{"compound": "hydroxylated α-Al2O3(0001), with 15.3 bridging OH per nm²", "system": "band of the O-H stretch of weakly hydrogen-bonded OH bonded to two Al (the highest in wavenumber of 3 such; 2 modes per cell) at the reacting site after the step Ru(dmbd)(CO)3 → Ru(dmbd)(CO)2* + CO (dmbd = 2,3-dimethylbutadiene), 1.4 nm² cell", "method": "r2SCAN+rVV10", "remark": "such values missed their lab check in r2SCAN+rVV10; the product may have lower forms", "minimum harmonic wavenumber among the band's modes [cm⁻¹]": 3856, "max. harmonic freq. in the band [cm⁻¹]": 3862}
{"compound": "zinc-blende aluminum monophosphide", "space_group": "F-43m", "system": "interstitial boron atom (B_{i}), charge +1", "method": "HSE06", "remark": "from a small supercell, whose images affect the defect strongly", "d(B–P) to the closest P atom [angstrom]": 1.73, "spring constant for stretching between boron and the closest phosphorus atom [eV/Å²]": 30.4, "d(B–Al) to the closest Al atom [angstrom]": 2.04, "spring constant for stretching between boron and the closest aluminum atom [eV/Å²]": 13.5, "distance from B to each of its 2nd to 4th closest Al neighbours [angstrom]": 2.93, "radial force constant k_r between B and each of the 2nd to 4th closest neighbouring Al atoms [eV/Å²]": 0.5}
{"compound": "SiH2Cl2(ads) on NbSi2(10-12) (Si-term., 7.8 CH3O/nm² preadsorbed)", "system": "1.53 nm² cell", "method": "RPBE//rev-vdW-DF2", "remark": "the same calculation in rev-vdW-DF2 missed its lab check on clean surfaces; the surface itself rearranges; an adsorbed state may be short-lived; it may split as it lands; it binds differently on the clean surface", "change in E_ads with respect to the pristine surface (positive = less strongly bound) [eV]": 0.16}
{"compound": "amorphous InGaO_x (In/Ga = 3/1)", "system": "Ga atom (with a share of the trapped electrons; neighbours O at 1.88, 1.90 and 1.95 Å; nearest metal In at 2.61 Å; 2.33 Å from the defect) at interstitial H (charge -1; as a hydroxyl; nearest metals Ga at 2.3 Å, In at 2.4 Å, Ga at 2.6 Å, In at 2.6 Å and In at 3.4 Å)", "method": "HSE06 ΔSCF on r2SCAN geometries", "remark": "not checked against measurements; a learned potential made the glass; it may ionize in a larger cell; metals trap two of the electrons, and in HSE06 such forms are almost never as stable as charge +1; without the cell's charged background, about 0.2 eV higher per unit of positive charge", "ΔBE(Ga 2p) relative to the Ga mean in the defect-free film [eV]": -0.60}
{"compound": "α-cristobalite SiO2(101) with 4.9 single silanols per nm²", "system": "band of the Si-O stretch of OH bonded to Si (mixed with the bend of OH bonded to Si; motion of the slab's own bonds; 5 modes per cell) at the reacting site before the step O-H* + Hf(NEt2)4 → O-Hf(NEt2)3* + HNEt2, 1.6 nm² cell", "method": "r2SCAN+rVV10", "remark": "not checked against measurements", "infrared intensity per cell for polarization perpendicular to the surface [km/mol]": 370}
{"compound": "alpha-quartz GeO2", "space_group": "P3121", "system": "Si on Ge's site next to Y on Ge's site, charge -1, C1 symmetry, local vibrational mode: the 7th highest of 7, in a phonon gap", "method": "r²SCAN", "remark": "the structure may be metastable in r2SCAN", "kinetic energy distribution (KED) fraction for one yttrium atom in the vicinity of the defect": 0.03, "squared amplitude of the normalized mass-weighted eigenvector on a nearby Ge atom (smaller value of 2 such atoms)": 0.03}
{"compound": "aqueous cleavage of the Zn-O bond of Zn(OH)(H2O)2-OZn(OH)(H2O)2 (a cluster model of an oxide of In, Ga, Zn or Sn, such as IGZO or ITO) by acetic acid", "system": "3 further explicit waters, etchant at 1 mol/L, a path on which the metal first binds the new group", "method": "PBE0-D3(BJ)/SMD//B3LYP-D4", "remark": "this method missed its lab check; includes the metal's uptake of water; the metal may hold too few waters; forms with a further bridge, which can be much lower, were left out", "ΔG(separated reactants → reactant complex) at 25 °C [kJ/mol]": -31.6}
{"compound": "MoH2(EtCp)2 adsorbed on Mo(110) precovered with 9.1 H per nm²", "system": "1.75 nm² cell", "method": "rev-vdW-DF2", "remark": "this method missed its lab check on clean surfaces; an adsorbate's ring lies on the surface, and has nearly left its metal", "adsorption energy ΔE_ads (exothermic negative) [eV]": -4.39}
{"compound": "dissociation of adsorbed Ti(CH3) into adsorbed Ti(CH2) and H on the Si/Ti-terminated Ti5Si3(0001) surface", "method": "optB88-vdW//rev-vdW-DF2", "remark": "this method puts whole depositions too far uphill; the program warned about an electronic state", "reaction energy at infinite separation of the adsorbed species [eV]": -0.83}
{"compound": "gaseous In(CH2tBu)Cl2", "system": "name: dichloro(neopentyl)indium", "method": "binary-encounter-Bethe (BEB) theory on G0W0 levels//ωB97X-D3(BJ)", "remark": "not checked against measurements", "Maxwellian electron-impact ionization rate coefficient at T_e = 2 eV [m³/s]": 4.7e-16, "Maxwellian electron-impact ionization rate coefficient at T_e = 3 eV [m³/s]": 4.5e-15, "Maxwellian electron-impact ionization rate coefficient at T_e = 5 eV [m³/s]": 3.2e-14, "Maxwellian electron-impact ionization rate coefficient at T_e = 10 eV [m³/s]": 1.7e-13}
{"compound": "dipolar dissociation (DD) channel e⁻ + CrOCl4 → O⁻ + [CrCl4]⁺ + e⁻ (gas phase)", "method": "CCSD(T)//ωB97X-D3(BJ)", "remark": "not checked against measurements; some of this molecule's thresholds have a large triples correction", "thermodynamic threshold energy at 0 K [eV]": 10.94}
{"compound": "anatase-phase TiO2 with 1 Lu substituted for Ti and 1 H inserted interstitially in a cell of 16 formula units", "system": "lowest arrangement found, stress-free, space group Pm, the ideal anatase cell's axes a ≤ b", "method": "PBEsol", "remark": "not checked against measurements", "a [angstrom]": 3.789, "lattice parameter b [angstrom]": 3.790, "c [angstrom]": 9.684, "formula-unit volume [Å³]": 34.77, "max. cell-angle deviation from 90° [deg]": 0.3}
{"compound": "Co diffusion along the Σ5(310)[001] symmetric tilt GB in bcc Nb", "method": "PBEsol", "remark": "the same calculation in r2SCAN missed its lab check", "migration barrier of the Co_Nb–V_Nb complex in the [001] direction [eV]": 1.70, "migration barrier of the Co_Nb–V_Nb complex in the [1-30] direction [eV]": 1.70}
{"compound": "surface-chlorinated monoclinic HfO2(-111) (Cl coverage: 9.2 atoms/nm²)", "system": "reaction Hf(OiPr)2* + Cl* + iPrOH(g) → Hf(OiPr)3* + HCl(g) at a top Hf atom (originally bonded to 4 O and 3 Cl), 1.31 nm² cell", "method": "RPBE//r2SCAN+rVV10", "remark": "not checked against measurements; includes the strain of a crowded layer; may include a rearrangement of the surface", "reaction energy of the ligand's uptake [eV]": 0.71}
{"compound": "amorphous In-Zn oxide (In:Zn = 2:1)", "system": "O atom (bonded to 2 In and 2 Zn at 1.95 to 2.20 Å), defect-free, quenched sample 5", "method": "LAK on r2SCAN geometries", "remark": "such values missed their lab check; a learned potential made the glass", "¹⁷O C_Q [MHz]": -2.00}
{"compound": "clean Ru(10-10) surface", "system": "recoil ejection of Ru from the surface, kick 25° from the outward normal at a random open azimuth to the Ru atom, which has 8 Ru-Ru bonds to the surface and is outermost, 0.92 nm² cell at 0 K, one trajectory after a recoil of 11.24 eV", "method": "r2SCAN molecular dynamics", "magnetization integrated over the atomic spheres of the Ru at 128.13 fs [μ_B]": 3.13, "magnetization integrated over the atomic spheres of the Ru at 162.59 fs [μ_B]": 3.18, "magnetization integrated over the atomic spheres of the Ru at 201.72 fs [μ_B]": 3.24}
{"compound": "Si–O bond cleavage in Si(OH)3-OSi(OH)3 (a cluster model of SiO2) by H3PO4 in aqueous solution", "system": "1 further explicit water, etchant at 1 mol/L, an alternative to the lowest path found, associative path", "method": "r2SCAN-D4/SMD//B3LYP-D4", "remark": "this method missed its lab check", "overall free-energy barrier ΔG‡ (25 °C, largest climb from the reactants or any earlier minimum) [kJ/mol]": 78.1}
{"compound": "a single Pt adatom on Ta(110) under 3% of biaxial compression", "method": "RPBE", "remark": "not checked against measurements", "minimum activation energy for surface diffusion by hopping [eV]": 0.605}
{"compound": "the reaction Ru(CO)4* → Ru(CO)3* + CO* on Ru/Si-terminated CsCl-type RuSi(110) precovered with 10.3 H per nm²", "system": "0.97 nm² cell", "method": "harmonic transition-state theory on rev-vdW-DF2", "remark": "this method missed its lab check on clean surfaces' barriers; the layer rearranges into a higher form than its reference, and a lower one may exist; only an estimate, as no saddle converged; may be too fast, as any rise to the separated fragments isn't counted", "log10 of the reactive sticking coefficient at 300 °C, neglecting site blocking by the layer": 0.0}
{"compound": "B on Si's site with added H near the interface of SiO2 on Si(001) (model 2)", "system": "0.6 Å into the amorphous SiO2 from interface 1", "method": "TASK", "remark": "one site in one model; one charge is only metastable; the same calculation in HSE06 missed its lab check", "(+2/+1) charge transition level above the Si VBM [eV]": -0.25, "(+2/0) charge transition level above the Si VBM [eV]": -1.29, "(+1/0) charge transition level above the Si VBM [eV]": -2.33}
{"compound": "monoclinic zirconium(IV) oxide", "space_group": "P21/c", "system": "vanadium atom occupying a zirconium lattice site, charge -2, spin 3/2, about C1 symmetry, nucleus: O with 3 Zr at 2.08 to 2.15 Å, 2.71 Å from the atom with the most spin", "method": "r2SCAN on HSE06 geometries", "C_Q(¹⁷O) [MHz]": 1.67, "spin-up minus spin-down electron count in the atom's Voronoi cell [electrons]": 0.028}
{"compound": "surface reaction IrCl_ad → Ir_ad + Cl_ad on N/Ir(111) (N precoverage 3.9 atoms nm⁻²)", "system": "1.03 nm² cell", "method": "r2SCAN+rVV10//rev-vdW-DF2", "remark": "this method puts whole depositions too far uphill", "reaction energy at infinite separation of the adsorbed species [eV]": 1.03}
{"compound": "F-covered GaN(0001) having three F atoms for each four uppermost Ga", "system": "ligand transfer F* + SiCl2(CH3)2 → Cl* + SiFCl(CH3)2, which hands Cl to a top Ga atom (originally bonded to 3 N and 3 F), 1.40 nm² cell", "method": "r2SCAN+rVV10", "remark": "other bonds change too; the polar slab has an unscreened field", "difference in zero-point energy between the transition state and the adsorbed state (TS minus adsorbed) [eV]": -0.04, "ZPVE correction to the saddle-point energy relative to isolated reactants [eV]": -0.02, "zero-point vibrational energy correction to the adsorption energy before reaction [eV]": 0.02, "zero-point energy correction to the reaction energy, from separated reactants to separated products [eV]": -0.01}
{"compound": "(2×1)-reconstructed silicon (100) surface with one fluorine atom bonded to each dimer atom", "system": "one impact of a neutral 25 eV Xe atom, incident along the normal, on a line that passes 1.31 Å from Si 2.5 Å below the top and 0.63 Å from Si 3.9 Å below the top, slab at 0 K, depths below the host's highest atom, negative above it", "method": "r2SCAN molecular dynamics", "remark": "one trajectory, not a mean", "E_kin of the projectile at 675.1 fs [eV]": 0.01}